Ti3Nb2C4 (C2/m, no. 12)
functional: r2SCAN meta-GGA
phonon free energy F_ph(50 K): 76 meV/atom
phonon free energy F_ph(100 K): 76 meV/atom
phonon free energy F_ph(200 K): 70 meV/atom
phonon free energy F_ph(298 K): 58 meV/atom
phonon free energy F_ph(600 K): -14 meV/atom
phonon free energy F_ph(1000 K): -163 meV/atom

Y4C3 (I-43d, no. 220)
functional: r2SCAN meta-GGA
phonon free energy F_ph(50 K): 49 meV/atom
phonon free energy F_ph(100 K): 46 meV/atom
phonon free energy F_ph(200 K): 33 meV/atom
phonon free energy F_ph(298 K): 10 meV/atom
phonon free energy F_ph(600 K): -98 meV/atom
phonon free energy F_ph(1000 K): -298 meV/atom

Mn(HSO4)2 (P21/c, no. 14)
functional: r2SCAN+U
phonon free energy F_ph(50 K): 126 meV/atom
phonon free energy F_ph(100 K): 124 meV/atom
phonon free energy F_ph(200 K): 115 meV/atom
phonon free energy F_ph(298 K): 100 meV/atom
phonon free energy F_ph(600 K): 27 meV/atom
phonon free energy F_ph(1000 K): -117 meV/atom

Ag2HgGeSeS3 (Cm, no. 8)
functional: r2SCAN meta-GGA
phonon free energy F_ph(50 K): 27 meV/atom
phonon free energy F_ph(100 K): 20 meV/atom
phonon free energy F_ph(200 K): -7 meV/atom
phonon free energy F_ph(298 K): -44 meV/atom
phonon free energy F_ph(600 K): -202 meV/atom
phonon free energy F_ph(1000 K): -470 meV/atom

MgHgSi2As4 (I-4, no. 82)
functional: r2SCAN meta-GGA
phonon free energy F_ph(50 K): 38 meV/atom
phonon free energy F_ph(100 K): 33 meV/atom
phonon free energy F_ph(200 K): 15 meV/atom
phonon free energy F_ph(298 K): -14 meV/atom
phonon free energy F_ph(600 K): -143 meV/atom
phonon free energy F_ph(1000 K): -373 meV/atom

PtSnS4 (P2/m)
functional: r2SCAN+rVV10
phonon free energy F_ph(50 K): 43 meV/atom
phonon free energy F_ph(100 K): 41 meV/atom
phonon free energy F_ph(200 K): 28 meV/atom
phonon free energy F_ph(298 K): 5 meV/atom
phonon free energy F_ph(600 K): -106 meV/atom
phonon free energy F_ph(1000 K): -312 meV/atom

NiCo5O12 (P-1, no. 2)
functional: r2SCAN+U+rVV10
phonon free energy F_ph(50 K): 85 meV/atom
phonon free energy F_ph(100 K): 85 meV/atom
phonon free energy F_ph(200 K): 80 meV/atom
phonon free energy F_ph(298 K): 70 meV/atom
phonon free energy F_ph(600 K): 7 meV/atom
phonon free energy F_ph(1000 K): -130 meV/atom

Pd(NO3)2 (P21/c, no. 14)
functional: r2SCAN+rVV10
phonon free energy F_ph(50 K): 106 meV/atom
phonon free energy F_ph(100 K): 104 meV/atom
phonon free energy F_ph(200 K): 95 meV/atom
phonon free energy F_ph(298 K): 80 meV/atom
phonon free energy F_ph(600 K): 5 meV/atom
phonon free energy F_ph(1000 K): -143 meV/atom

pyrochlore Nd2Zr2O7
functional: r2SCAN meta-GGA
phonon free energy F_ph(50 K): 59 meV/atom
phonon free energy F_ph(100 K): 57 meV/atom
phonon free energy F_ph(200 K): 46 meV/atom
phonon free energy F_ph(298 K): 27 meV/atom
phonon free energy F_ph(600 K): -69 meV/atom
phonon free energy F_ph(1000 K): -253 meV/atom

BaRu(AsO4)2 (P-3)
functional: r2SCAN meta-GGA
phonon free energy F_ph(50 K): 70 meV/atom
phonon free energy F_ph(100 K): 68 meV/atom
phonon free energy F_ph(200 K): 56 meV/atom
phonon free energy F_ph(298 K): 37 meV/atom
phonon free energy F_ph(600 K): -55 meV/atom
phonon free energy F_ph(1000 K): -232 meV/atom

EuTiO3Cl (C2/m, no. 12)
functional: r2SCAN meta-GGA
phonon free energy F_ph(50 K): 57 meV/atom
phonon free energy F_ph(100 K): 55 meV/atom
phonon free energy F_ph(200 K): 44 meV/atom
phonon free energy F_ph(298 K): 24 meV/atom
phonon free energy F_ph(600 K): -75 meV/atom
phonon free energy F_ph(1000 K): -262 meV/atom

SrMnPF (P4/nmm)
functional: r2SCAN meta-GGA
phonon free energy F_ph(50 K): 38 meV/atom
phonon free energy F_ph(100 K): 35 meV/atom
phonon free energy F_ph(200 K): 21 meV/atom
phonon free energy F_ph(298 K): -4 meV/atom
phonon free energy F_ph(600 K): -123 meV/atom
phonon free energy F_ph(1000 K): -338 meV/atom

Nd2Mo2O7 (I41/a)
functional: r2SCAN+U
phonon free energy F_ph(50 K): 61 meV/atom
phonon free energy F_ph(100 K): 59 meV/atom
phonon free energy F_ph(200 K): 49 meV/atom
phonon free energy F_ph(298 K): 31 meV/atom
phonon free energy F_ph(600 K): -60 meV/atom
phonon free energy F_ph(1000 K): -238 meV/atom

Ga2CrMoO6 (C2/c, no. 15)
functional: r2SCAN+U
phonon free energy F_ph(50 K): 74 meV/atom
phonon free energy F_ph(100 K): 73 meV/atom
phonon free energy F_ph(200 K): 65 meV/atom
phonon free energy F_ph(298 K): 52 meV/atom
phonon free energy F_ph(600 K): -25 meV/atom
phonon free energy F_ph(1000 K): -182 meV/atom

monoclinic LiErO2
functional: r2SCAN meta-GGA
phonon free energy F_ph(50 K): 62 meV/atom
phonon free energy F_ph(100 K): 60 meV/atom
phonon free energy F_ph(200 K): 51 meV/atom
phonon free energy F_ph(298 K): 34 meV/atom
phonon free energy F_ph(600 K): -55 meV/atom
phonon free energy F_ph(1000 K): -230 meV/atom

MgHgZn2S4 (I-42m, no. 121)
functional: r2SCAN meta-GGA
phonon free energy F_ph(50 K): 37 meV/atom
phonon free energy F_ph(100 K): 33 meV/atom
phonon free energy F_ph(200 K): 15 meV/atom
phonon free energy F_ph(298 K): -13 meV/atom
phonon free energy F_ph(600 K): -141 meV/atom
phonon free energy F_ph(1000 K): -370 meV/atom